Calculated properties

With GGA-PBEsol, we obtain for the band of the symmetric N-C stretch of CH3 bonded to N (2 modes per cell) at the reacting site before the step O-H* + O-Hf(C5H5)(NMe2)2* → (O)2Hf(C5H5)(NMe2)* + HNMe2 (earlier: HfCp(NMe2)3 binds at O-H and loses NMe2 as HNMe2) on amorphous SiO2 with 4.1 OH per nm² (1.5 nm² cell) (remark: not checked against measurements; one small patch, and a learned potential made the glass; rough, from few k-points) an in-plane IR intensity per cell (x + y) of 440 km/mol.
Calculations on the band of the antisymmetric N-H stretch of weakly hydrogen-bonded NH2 bonded to Si (one mode per cell) at the reacting site after the step N-HfCl3* + N2H4 → N-HfCl2(NHNH2)* + HCl (earlier: HfCl4 binds at N-H and loses Cl as HCl) on β-Si₃N₄(0001) with 6.0 NH₂/nm² and 6.0 NH/nm² (1.5 nm² supercell) with rev-vdW-DF2 (remark: not checked against measurements; the product may have lower forms) yield an IR band intensity per simulation cell (electric field along the surface normal) of 5.3 km/mol.
Calculations on the band of the antisymmetric Hf-O stretch of O bonded to three Hf (mixed with the symmetric Hf-O stretch of OH bonded to two Hf; the 3rd highest in wavenumber of 3 such; one mode per cell) at the reacting site after the step O-H* + HfCl4 → O-HfCl3* + HCl on hydroxylated m-HfO₂(001) with 7.6 bridging OH/nm² (1.1 nm² supercell) with GGA-PBEsol (remark: not checked against measurements; the product may have lower forms; less sure, as it couples to atoms that were held; rough, from few k-points) yield an in-plane IR intensity per cell (x + y) of 9.2 km/mol.
Calculations on the band of the bend of OH bonded to Si (mixed with the Si-O stretch of OH bonded to Si; motion of the slab's own bonds; 5 modes per cell) at the reacting site after the step O-H* + HfCl4 → O-HfCl3* + HCl on OH/Si(111) at 1 ML coverage (one OH atop each surface Si) (1.2 nm² supercell) with GGA-PBEsol (remark: not checked against measurements; an idealized termination; the product may have lower forms) yield an IR band intensity per simulation cell (electric field along the surface normal) of 12 km/mol.
Calculations on the band of the symmetric N-C stretch of CH3 bonded to N (one mode per cell) at the reacting site before the step NMe2* → MeN=CH2* + H* (earlier: NMe2 is adsorbed alone) on adsorbate-free Mo(110) (1.1 nm² supercell) with GGA-PBEsol (remark: not checked against measurements) yield an IR band intensity per simulation cell (electric field along the surface normal) of 6.5 km/mol.
Calculations on the band of the Ge-Si stretch of Si bonded to three C and Ge (one mode per cell) at the reacting site after the step Ge-H* + SiMe3(NMe2) → Ge-SiMe3* + HNMe2 on Ge(100)-(2×1):H with one H bonded to each Ge of every dimer (1.3 nm² supercell) with rev-vdW-DF2 (remark: not checked against measurements; the product may have lower forms) yield an IR band intensity per simulation cell (electric field along the surface normal) of 2.9 km/mol.
Calculations on the band of the antisymmetric Al-O stretch of O bonded to three Al and Hf (mixed with the motion of the slab's own bonds; one mode per cell) at the reacting site after the step O-H* + HfCl4 → O-HfCl3* + HCl on amorphous Al₂O₃ with a surface OH density of 7.2 nm⁻² (1.1 nm² supercell) with r2SCAN+rVV10 (remark: not checked against measurements; one small patch, and a learned potential made the glass; other bonds also changed, which the equation doesn't show; the product may have lower forms) yield an IR band intensity per simulation cell (electric field along the surface normal) of 0.0 km/mol.
Calculations on the band of the bend of OH bonded to Ga (one mode per cell) at the reacting site before the step O-H* + Si2Cl6 → O-Si(SiCl3)Cl2* + HCl (SiCl3 = trichlorosilyl) on amorphous InGaZnO4 with 6.9 OH per nm² (1.2 nm² cell) with rev-vdW-DF2 (remark: not checked against measurements; one small patch, and a learned potential made the glass) yield an IR band intensity per simulation cell (electric field along the surface normal) of 13 km/mol.
With rev-vdW-DF2, we obtain for the band of the antisymmetric C-H stretch of CH2 bonded to C and Zn (mixed with the antisymmetric C-H stretch of CH3 bonded to C; one mode per cell) at the reacting site after the step ZnEt2 → ZnEt* + Et* on bare Rh(111) (1.0 nm² cell) (remark: not checked against measurements; the product may have lower forms) an IR band intensity per simulation cell (electric field along the surface normal) of 0.2 km/mol.
Calculations on the band of the rock of CH3 bonded to N (mixed with the antisymmetric deformation of CH3 bonded to N; the highest in wavenumber of 3 such; 4 modes per cell) at the reacting site after the step Ti(NMe2)4 → Ti(NMe2)3* + NMe2* on adsorbate-free Ru(0001) (1.0 nm² supercell) with GGA-PBEsol (remark: not checked against measurements; the product may have lower forms) yield an IR band intensity per simulation cell (electric field along the surface normal) of 6.6 km/mol.
With r2SCAN+rVV10, we obtain for the band of the wag of CH2 bonded to C and S (mixed with the rock of CH3 bonded to C; one mode per cell) at the reacting site after the step EtSH → SEt* + H* (EtSH dissociates at a bond to H) on adsorbate-free W(110) (1.1 nm² supercell) (remark: not checked against measurements; the product may have lower forms) an IR band intensity per simulation cell (electric field along the surface normal) of 10 km/mol.